First-principles data

| Formula | Symmetry | Functional | θD from elastic constants [K] |
|---|---|---|---|
| magnesium cadmium zinc oxide Mg2CdZn2O5 | I-4m2, #119 | DFT (PBEsol) | 386.9 |